formula, space group, system, functional, remark, computed bandgap [eV]
Al₄Ga₄P₅As₃, Pmm2, P = 4 GPa, PBE0, -, 2.65
Li2CdSiS3Te, Cm, -, HSE, -, 2.65
IrBa₃O₆, C2/m, "+2.4% equibiaxial strain in (010), other strain components zero", r²SCAN, -, 0.55
InSbTe₃, Cmc2₁, -, HSE06+D3(BJ), -, 0.44
Cu₂VTi₂Zr₃, C2, -, HSE, -, 0.00
Sn₄CdZn₃As₆Sb₂, P1, -, HSEsol, -, 0.29
GaAs5Se6Te3, P3m1, +3% biaxial strain in the (0001) plane, GW (G₀W₀@HSE06), doubtful: the result may have an error that comes from the set-up or the analysis, 0.56
AlIn₆Sb₇, R3, -, r²SCAN, -, 0.30
Ni₂CuCo₃, P3m1, -, r²SCAN, -, 0.00
AlIn₂P₂Sb, P3̄m1, -, TASK, -, 0.00
AlNaSiO₄, I4̄, -, HSE, -, 6.71
MnAg₂BaSe₄, I222, -, MS1, -, 0.00
RuBaF₆, R3̄m, -, HSE, -, 2.43
Co₂Fe₂Mn, Fmm2, +3.38% [010]/[001] shear strain, AM05, -, 0.00
SrCaP4O8, Cm, -, r²SCAN+D3(BJ), -, 3.78
Mg₃BeS₂Se₂, R3m, -, evGW@r²SCAN, -, 5.03
GaIn₂PtZr₄, I4mm, -, GAM, -, 0.00
Ba4Nb2O9, P63/m, -, HSE, -, 5.24
ordered Si₀.₅Sn₀.₅, Cm, under biaxial strain of -1% in the (001) plane, HSE, -, 0.00
Fe7Co2Al3, C2/m, -, r²SCAN, -, 0.00
Al₂Ga₆Se₅S₃, P3m1, P = 4 GPa, HSE06+D3, -, 1.49
In2Ga2As3Sb, Fmm2, -, GGA-PBEsol, -, 0.00
YTeCl, -, "isolated sheet, at the lattice parameters of BiTeCl", LDA, -, 1.74
ZnAg₂SiSSe₃, Cm, at the lattice parameters of Ag₂CdSiSSe₃, HSE, -, 1.36
CoAsO₄, C2/m, -, HSE, -, 4.16
AlGa₂InAs₄, Pm, +0.75% uniaxial strain parallel to [100], r²SCAN, -, 0.59
SnPt₄Sc₅, P4/mmm, +1.6% uniaxial strain parallel to [100], vdW-DF-cx, -, 0.00
Co₄P₄Se₃S, R3, under biaxial strain of +2% in the (112̄0) plane, r²SCAN, -, 0.93
thortveitite-type scandium pyrogermanate, C2/m, P = 6 GPa, LDA, -, 4.55
C₉H₄Cl₃IO, P1̄, P = 3 GPa, MN15, -, 5.87
Ag₁₄NiCo, Cmmm, -, GGA-PBEsol, -, 0.00
C₁₀Br₈N₂, P2₁/c, -, LDA, -, 2.06